Simulation summary

| Formula | Space group | Theory | Remark | Formation energy referenced to the P3m1 phases of Ba<sub>3</sub>Pb<sub>2</sub>Nb<sub>4</sub>O<sub>15</sub> and Sr<sub>3</sub>Pb<sub>2</sub>Nb<sub>4</sub>O<sub>15</sub> [meV atom⁻¹] |
|---|---|---|---|---|
| BaSr2Pb2Nb4O15 | P3m1 | r²SCAN | doubtful: the cell and its end members may not have kept one structure | -3.722 |
| Ba2SrPb2Nb4O15 | P3m1 | GGA-PBEsol | doubtful: the cell and its end members may not have kept one structure | -0.683 |